Calculated properties

Q: What does r²SCAN give for Ru2AlSi2 in P4/mmm?
A: The atomic volume is 14 A^3/atom.

Task: estimate the r2SCAN+rVV10 result for TlYO2Br2 in P21/m, No. 11.
Answer: atomic volume 23 A^3/atom

Q: What does r²SCAN give for La2O2BrCl in P4mm, No. 99?
A: The atomic volume is 21 A^3/atom.

Task: estimate the r2SCAN+rVV10 result for BaLa2O2F4 in P-3m1.
Answer: atomic volume 17 A^3/atom

Task: estimate the r²SCAN result for Gd3O4I in I-4m2.
Answer: atomic volume 20 A^3/atom

Q: What does r²SCAN give for Na4BaO3 in R3, No. 146?
A: The atomic volume is 15 A^3/atom.

Task: estimate the r²SCAN result for TlCdZrF7 in Cmcm.
Answer: atomic volume 16 A^3/atom

Task: estimate the HSE06+D3 result for CdAl2Te4 in I-42m.
Answer: atomic volume 30 A^3/atom

Task: estimate the r²SCAN result for LiLaGe in Pnma, No. 62.
Answer: atomic volume 23 A^3/atom

Q: What does r2SCAN+rVV10 give for BaBi3 in Pm-3m, No. 221?
A: The atomic volume is 33 A^3/atom.

Task: estimate the r2SCAN+rVV10 result for NaTlMg2Cl6 in P-31m, No. 162.
Answer: atomic volume 26 A^3/atom

Task: estimate the r²SCAN result for DyHfGa6 in Fm-3m, No. 225.
Answer: atomic volume 18 A^3/atom

Q: What does r²SCAN give for Ca3Au2Si2 in Imm2?
A: The atomic volume is 24 A^3/atom.

Q: What does r²SCAN give for La3Cu4Ge4 in Immm?
A: The atomic volume is 20 A^3/atom.

Task: estimate the rev-vdW-DF2 result for ThPI in R-3m, No. 166.
Answer: atomic volume 34 A^3/atom

Q: What does r²SCAN give for Pt3Sb in I4/mmm, No. 139?
A: The atomic volume is 17 A^3/atom.

Task: estimate the PBE result for ZrNi2Te in Fm-3m.
Answer: atomic volume 16 A^3/atom

Q: What does r2SCAN+rVV10 give for SrY4Pt4Au in Cmcm, No. 63?
A: The atomic volume is 23 A^3/atom.

Q: What does r²SCAN give for Gd3Sc3IrPd2 in P-62m, No. 189?
A: The atomic volume is 23 A^3/atom.

Task: estimate the PBE result for BaCu2Ga in R-3m, No. 166.
Answer: atomic volume 23 A^3/atom

Q: What does r2SCAN+rVV10 give for PdWS2 in P63mc, No. 186?
A: The atomic volume is 16 A^3/atom.

Task: estimate the r²SCAN result for SrAlGeH in P3m1, No. 156.
Answer: atomic volume 19 A^3/atom

Q: What does r²SCAN give for Cu3RhCl6 in R-3, No. 148?
A: The atomic volume is 22 A^3/atom.

Task: estimate the r²SCAN result for NaLi2Au2 in P4/mbm, No. 127.
Answer: atomic volume 17 A^3/atom